When polar orthorhombic (Pca21) Hf0.5Zr0.5O2 with Sc on 6.25% of the cation sites and P on 6.25% of the cation sites (stress-free, one quasi-random Hf14Zr14Sc2P2O64 cell, single domain, axis 1 the long one and 3 along the polarization as counted from fluorite) is calculated with r2SCAN+rVV10 (remark: not checked against measurements; uncertain, as one strain is very soft; linear only in small strains), the piezoelectric constant d31 is -0.9 pm/V, the piezoelectric constant d32 is -3.9 pm/V, the piezoelectric constant d15 is 5.3 pm/V and the piezoelectric constant d24 is 10.3 pm/V.